First-principles data

We ran HSE06 on r2SCAN geometries on an O atom (bonded to 2 In and 1 Ga at 1.83 to 2.20 Å) in amorphous In-Ga-Zn-O (In:Ga:Zn = 3:2:1) (defect-free, melt-quenched sample 8) (remark: such values missed their lab check; a learned potential made the glass) and found that its nuclear quadrupole coupling constant C_Q of ¹⁷O is 4.88 MHz.
We ran DFT (r2SCAN) on an O atom (neighbours Ga at 1.85 Å (which has 4 O), Ga at 1.90 Å (4 O), Zn at 2.19 Å (5 O), Ga at 2.26 Å (5 O); 3.11 Å from the defect) at an O vacancy with one H 3.9 Å away (charge -1; as H on metal; the missing O was bonded to 1 Ga and 3 Zn; the metals nearest to the vacant site are Ga at 1.6 Å, Zn at 1.6 Å, Ga at 2.0 Å, Ga at 3.2 Å and Ga at 3.3 Å) in amorphous In-Ga-Zn oxide (In:Ga:Zn = 1:3:2) (remark: such values missed their lab check; a learned potential made the glass; it may ionize in a larger cell; metals trap two of the electrons, and in HSE06 such forms are almost never as stable as charge +1) and found that its nuclear quadrupole coupling constant C_Q of ¹⁷O is 4.40 MHz and its EFG asymmetry parameter η is 0.74.
We ran LAK on r2SCAN geometries on an O atom (neighbours Ga at 1.85 Å (which has 4 O), Zn at 1.94 Å (4 O), Zn at 1.99 Å (4 O); 2.36 Å from the defect) at an O vacancy (charge +2; the missing O was bonded to 1 Ga and 2 Zn; nearest metals Zn at 2.0 Å, Zn at 2.7 Å, Ga at 2.7 Å, Zn at 2.8 Å and Zn at 3.0 Å) in amorphous Ga-Zn oxide (Ga:Zn = 1:5) (remark: such values missed their lab check; a learned potential made the glass; includes a lasting rearrangement of the glass) and found that its nuclear quadrupole coupling constant C_Q of ¹⁷O is 5.18 MHz and its EFG asymmetry parameter η is 0.46.
When an O atom (bonded to 3 In at 2.07 to 2.14 Å) in a-InZnO (In:Zn = 5:1) (defect-free, melt-quenched sample 5) is calculated with HSE06 on r2SCAN geometries (remark: such values missed their lab check; a learned potential made the glass), the nuclear quadrupole coupling constant C_Q of ¹⁷O is 4.24 MHz.
We ran LAK on r2SCAN geometries on an O atom (bonded to 1 In, 2 Ga and 1 Zn; 3.21 Å from the defect) at an O vacancy (charge 0; the missing O was bonded to 1 In and 2 Ga; nearest metals Ga at 1.6 Å, Ga at 1.6 Å, In at 2.9 Å, Ga at 3.1 Å and Zn at 3.1 Å) in amorphous In-Ga-Zn oxide (In:Ga:Zn = 1:2:1) (remark: such values missed their lab check; a learned potential made the glass) and found that its nuclear quadrupole coupling constant C_Q of ¹⁷O is 1.34 MHz.
When an O atom (bonded to 3 Ga; 2.78 Å from the defect) at an O vacancy with one H 2.8 Å away (charge -1; as H on metal; the missing O was bonded to 2 Ga and 1 Zn; the metals nearest to the vacant site are Ga at 1.5 Å, Ga at 1.5 Å, Zn at 2.6 Å, Ga at 3.5 Å and Zn at 3.5 Å) in a-GaZnO (Ga:Zn = 2:1) is calculated with DFT (r2SCAN) (remark: such values missed their lab check; a learned potential made the glass; metals trap two of the electrons; the sign means little, as η is near 1), the nuclear quadrupole coupling constant C_Q of ¹⁷O is 4.97 MHz and the EFG asymmetry parameter η is 0.99.
We ran HSE06 on r2SCAN geometries on an O atom (bonded to 3 Ga at 1.85 to 1.97 Å) in amorphous In-Ga-Zn-O (In:Ga:Zn = 1:4:1) (defect-free, melt-quenched sample 7) (remark: such values missed their lab check; a learned potential made the glass) and found that its nuclear quadrupole coupling constant C_Q of ¹⁷O is 6.36 MHz.
When an O atom (bonded to 1 Ga and 3 Zn; 3.39 Å from the defect) at an O vacancy with one H 2.8 Å away (charge -1; as H on metal; the missing O was bonded to 3 Ga; the metals nearest to the vacant site are Ga at 1.5 Å, Ga at 1.6 Å, Ga at 2.5 Å, Zn at 3.3 Å and Zn at 3.7 Å) in a-GaZnO (Ga:Zn = 1:2) is calculated with LAK on r2SCAN geometries (remark: such values missed their lab check; a learned potential made the glass; metals trap two of the electrons, and in HSE06 such forms are almost never as stable as charge +1), the nuclear quadrupole coupling constant C_Q of ¹⁷O is 3.34 MHz.
We ran LAK on r2SCAN geometries on an O atom (bonded to 2 In and 1 Ga; to 3 In and 1 Ga without the defect; 2.53 Å from the defect) at an O vacancy holding one H (charge +1; as H on metal; the missing O was bonded to 3 In and 1 Ga; nearest metals In at 2.5 Å, In at 2.5 Å, In at 2.7 Å, Ga at 2.7 Å and In at 3.0 Å) in amorphous In-Ga oxide (In:Ga = 1:1) (remark: such values missed their lab check; a learned potential made the glass; includes a lasting rearrangement of the glass) and found that its nuclear quadrupole coupling constant C_Q of ¹⁷O is 3.37 MHz.
We ran LAK on r2SCAN geometries on an O atom (bonded to 4 In; 2.65 Å from the defect) at interstitial H (charge -1; as H on metal; nearest metals In at 1.8 Å, In at 1.9 Å, In at 2.9 Å, In at 3.0 Å and Ga at 3.7 Å) in a-InGaO (In:Ga = 2:1) (remark: such values missed their lab check; a learned potential made the glass; usually not the lowest form at this charge) and found that its nuclear quadrupole coupling constant C_Q of ¹⁷O is -2.03 MHz.
When an O atom (bonded to 2 In, 1 Ga and 1 Zn; 2.97 Å from the defect) at an O vacancy (charge 0; the missing O was bonded to 1 In, 1 Ga and 2 Zn; nearest metals Zn at 1.8 Å, In at 1.9 Å, Zn at 1.9 Å, Ga at 2.5 Å and Zn at 3.4 Å) in amorphous In-Ga-Zn-O (In:Ga:Zn = 1:1:2) is calculated with HSE06 on r2SCAN geometries (remark: such values missed their lab check; a learned potential made the glass), the nuclear quadrupole coupling constant C_Q of ¹⁷O is 3.64 MHz.
We ran DFT (r2SCAN) on an O atom (bonded to 1 In, 1 Ga and 1 Zn at 1.85 to 2.14 Å) in amorphous In-Ga-Zn oxide (In:Ga:Zn = 5:1:6) (defect-free, quenched sample 7) (remark: such values missed their lab check; a learned potential made the glass) and found that its nuclear quadrupole coupling constant C_Q of ¹⁷O is 4.41 MHz and its EFG asymmetry parameter η is 0.48.
When an O atom (bonded to 1 Ga and 2 Zn; 3.25 Å from the defect) at an O vacancy holding two H (charge +2; as one H on metal and a hydroxyl; the missing O was bonded to 1 In and 2 Ga; nearest metals Ga at 1.9 Å, In at 1.9 Å, Ga at 3.1 Å, Ga at 3.2 Å and Ga at 3.6 Å) in amorphous In-Ga-Zn-O (In:Ga:Zn = 2:3:1) is calculated with LAK on r2SCAN geometries (remark: such values missed their lab check; a learned potential made the glass; includes a lasting rearrangement of the glass), the nuclear quadrupole coupling constant C_Q of ¹⁷O is 3.61 MHz.
When an O atom (bonded to 2 Ga and 1 Zn; 2.62 Å from the defect) at interstitial H (charge -1; as H on metal; nearest metals Ga at 1.5 Å, Ga at 2.7 Å, Ga at 2.8 Å, Ga at 3.2 Å and Zn at 3.3 Å) in low-density amorphous InGaZnO₄ (5.53 g/cm³) is calculated with DFT (r2SCAN) (remark: such values missed their lab check; a learned potential made the glass; usually not the lowest form at this charge; includes a lasting rearrangement of the glass), the nuclear quadrupole coupling constant C_Q of ¹⁷O is -4.94 MHz and the EFG asymmetry parameter η is 0.88.
When an O atom (bonded to 1 In, 1 Ga and 2 Zn; 2.51 Å from the defect) at an O vacancy (charge 0; the missing O was bonded to 2 Ga and 2 Zn; nearest metals Ga at 1.5 Å, Ga at 1.6 Å, Zn at 2.5 Å, Zn at 2.8 Å and Zn at 3.3 Å) in amorphous In-Ga-Zn-O (In:Ga:Zn = 1:1:4) is calculated with HSE06 on r2SCAN geometries (remark: such values missed their lab check; a learned potential made the glass; includes a lasting rearrangement of the glass; the sign means little, as η is near 1), the nuclear quadrupole coupling constant C_Q of ¹⁷O is 1.95 MHz.
We ran HSE06 on r2SCAN geometries on an O atom (bonded to 1 Ga and 3 Zn at 1.96 to 2.03 Å) in amorphous In-Ga-Zn-O (In:Ga:Zn = 2:1:3) (defect-free, melt-quenched sample 3) (remark: such values missed their lab check; a learned potential made the glass) and found that its nuclear quadrupole coupling constant C_Q of ¹⁷O is 1.42 MHz.